{"compound": "Mg₃Cu₂Ga₃", "space_group": "Cmcm, no. 63", "method": "r2SCAN", "spectral position of the reflectivity minimum [nm]": 520, "R_min at the reflectivity dip [%]": 66}
{"compound": "Ba₂Pt₄AgZn₃", "space_group": "P4̄m2, no. 115", "method": "r2SCAN", "spectral position of the reflectivity minimum [nm]": 480, "R_min at the reflectivity dip [%]": 42}
{"compound": "Y₆Rh₅Pd", "space_group": "Cmmm, no. 65", "method": "r2SCAN", "spectral position of the reflectivity minimum [nm]": 450, "R_min at the reflectivity dip [%]": 33}
{"compound": "ScZnSi", "space_group": "P63/mmc", "method": "r2SCAN", "spectral position of the reflectivity minimum [nm]": 400, "R_min at the reflectivity dip [%]": 45}
{"compound": "Zr₆CN₅", "space_group": "C2/m, no. 12", "method": "r2SCAN", "spectral position of the reflectivity minimum [nm]": 410, "R_min at the reflectivity dip [%]": 8}
{"compound": "BaZn₂", "space_group": "Imma, no. 74", "method": "r2SCAN", "spectral position of the reflectivity minimum [nm]": 730, "R_min at the reflectivity dip [%]": 50}
{"compound": "Ti₆RhIr", "space_group": "Cmmm, no. 65", "method": "r2SCAN", "spectral position of the reflectivity minimum [nm]": 400, "R_min at the reflectivity dip [%]": 47}
{"compound": "LaIrCuSi₂", "space_group": "I4̄m2, no. 119", "method": "r2SCAN", "spectral position of the reflectivity minimum [nm]": 480, "R_min at the reflectivity dip [%]": 36}
{"compound": "Pd₂InSb", "space_group": "P6̄m2, no. 187", "method": "r2SCAN", "spectral position of the reflectivity minimum [nm]": 650, "R_min at the reflectivity dip [%]": 52}
{"compound": "Zr₃RuAl₃Si₂", "space_group": "P6̄2m, no. 189", "method": "r2SCAN", "spectral position of the reflectivity minimum [nm]": 560, "R_min at the reflectivity dip [%]": 48}
{"compound": "HfSe₅", "space_group": "Cmcm, no. 63", "method": "r2SCAN+rVV10", "spectral position of the reflectivity minimum [nm]": 700, "R_min at the reflectivity dip [%]": 41}
{"compound": "Y₃Mg₃PtCuAg", "space_group": "P6̄, no. 174", "method": "r2SCAN", "spectral position of the reflectivity minimum [nm]": 560, "R_min at the reflectivity dip [%]": 59}
{"compound": "MgGaGe", "space_group": "R3̄m, no. 166", "method": "r2SCAN", "spectral position of the reflectivity minimum [nm]": 660, "R_min at the reflectivity dip [%]": 55}
{"compound": "LaMgPd", "space_group": "Pmma, no. 51", "method": "r2SCAN", "spectral position of the reflectivity minimum [nm]": 410, "R_min at the reflectivity dip [%]": 42}
{"compound": "La₃Mg₅", "space_group": "Cmmm, no. 65", "method": "r2SCAN", "spectral position of the reflectivity minimum [nm]": 460, "R_min at the reflectivity dip [%]": 53}
{"compound": "ThRu₂GeSi", "space_group": "I4mm, no. 107", "method": "r2SCAN", "spectral position of the reflectivity minimum [nm]": 410, "R_min at the reflectivity dip [%]": 39}
{"compound": "Ti4CO5", "space_group": "C2/m", "method": "r2SCAN+U", "spectral position of the reflectivity minimum [nm]": 520, "R_min at the reflectivity dip [%]": 14}
{"compound": "Ra₂ScReO₆", "space_group": "Fm3̄m, no. 225", "method": "r2SCAN", "spectral position of the reflectivity minimum [nm]": 710, "R_min at the reflectivity dip [%]": 3}
{"compound": "TiTaSn", "space_group": "I4/mmm, no. 139", "method": "r2SCAN", "spectral position of the reflectivity minimum [nm]": 440, "R_min at the reflectivity dip [%]": 42}
{"compound": "Sr2LaGe6", "space_group": "P6/mmm", "method": "r2SCAN", "spectral position of the reflectivity minimum [nm]": 700, "R_min at the reflectivity dip [%]": 51}
{"compound": "Mg₃IrAl₃Si₂", "space_group": "P6̄2m, no. 189", "method": "r2SCAN", "spectral position of the reflectivity minimum [nm]": 740, "R_min at the reflectivity dip [%]": 44}
{"compound": "SrHfBi₂", "space_group": "R3̄m, no. 166", "method": "r2SCAN+rVV10", "spectral position of the reflectivity minimum [nm]": 560, "R_min at the reflectivity dip [%]": 33}
{"compound": "TiIrPdCu", "space_group": "F4̄3m, no. 216", "method": "r2SCAN", "spectral position of the reflectivity minimum [nm]": 580, "R_min at the reflectivity dip [%]": 49}
{"compound": "Sc₃Ru₃GeAs₂", "space_group": "P6̄2m, no. 189", "method": "r2SCAN", "spectral position of the reflectivity minimum [nm]": 560, "R_min at the reflectivity dip [%]": 45}
{"compound": "HfFe3B2", "space_group": "P6/mmm", "method": "r2SCAN", "spectral position of the reflectivity minimum [nm]": 420, "R_min at the reflectivity dip [%]": 45}
{"compound": "Ti₃Mo₂Ga", "space_group": "Cmmm, no. 65", "method": "r2SCAN", "spectral position of the reflectivity minimum [nm]": 420, "R_min at the reflectivity dip [%]": 52}
{"compound": "Sr₂CuRhO₆", "space_group": "I4/m, no. 87", "method": "r2SCAN", "spectral position of the reflectivity minimum [nm]": 460, "R_min at the reflectivity dip [%]": 13}
{"compound": "CaMg₂Pd₄Sn", "space_group": "R3̄m, no. 166", "method": "r2SCAN", "spectral position of the reflectivity minimum [nm]": 450, "R_min at the reflectivity dip [%]": 42}
{"compound": "ordered ZrCu₂Ga₀.₅Al₀.₅", "space_group": "P3̄m1, no. 164", "method": "r2SCAN", "spectral position of the reflectivity minimum [nm]": 400, "R_min at the reflectivity dip [%]": 46}
{"compound": "TaCo₃", "space_group": "I4/mmm, no. 139", "method": "r2SCAN", "spectral position of the reflectivity minimum [nm]": 740, "R_min at the reflectivity dip [%]": 56}
{"compound": "CeAuCd", "space_group": "P6̄2m, no. 189", "method": "r2SCAN", "spectral position of the reflectivity minimum [nm]": 520, "R_min at the reflectivity dip [%]": 50}
{"compound": "LaZn₂Ga", "space_group": "P6₃/mmc, no. 194", "method": "r2SCAN", "spectral position of the reflectivity minimum [nm]": 420, "R_min at the reflectivity dip [%]": 54}